crystal	symmetry	method	remark	mean atomic volume [A^3/atom]
La₂TeS₂	Fddd	PET-OMat-S+D3(BJ) (machine-learned potential)	-	33.6
Hf₂Sc₃N₄	C2/m	r2SCAN meta-GGA	-	12.8
GaRhLa₂	P2₁/m	DFT (PBEsol)	-	24.9
Al₅Co₆Nb	Cmmm	DFT (PBEsol)	-	11.8
HfRu2Si2	I4/mmm	PET-OMAD-S (machine-learned potential)	-	15.1
Al₃PtCo₂	P2/m	DFT (PBEsol)	-	12.3
Ga₃Cu₁₂Ge	Fmm2	PET-OMAD-S (machine-learned potential)	-	12.1
YRh4Ga2Al	R-3m	MACE-MPA-0 (machine-learned potential)	-	15.3
ZnHgMg₂S₄	I4̄2m	DFT (PBEsol)	-	22.3
Zn₄NiPtScLa	Amm2	DFT (PBEsol)	-	17.4
Ga2Al3PAs4	Imm2	MACE-MPA-0 (machine-learned potential)	-	22.9
GaAl₂Ni₉	P4/mmm	DFT (PBEsol)	-	10.9
Au₃RuLa₄	Pmm2	PET-OMAD-S (machine-learned potential)	doubtful: it relaxed to a cell whose proportions differ from the given one's by over 8%	25.6
RhCaSi	P4/nmm	r2SCAN+SOC	-	19.5
Al₃RhRu₃Ti	P4mm	SevenNet-0 (machine-learned potential)	-	13.9
La3Y2Bi4Sb	Imm2	MACE-MPA-0 (machine-learned potential)	-	34.7